Calculated properties

Si solute at the Σ11 (332)/[1$\bar{1}$0] symmetrical tilt grain boundary of bcc W, one solute atom per 0.94 nm² by DFT (PBEsol) (remark: the same calculation in r2SCAN missed its lab check) -> segregation energy at the most stable site, relative to a substitutional site in bulk W (negative = favorable segregation) -1.09 eV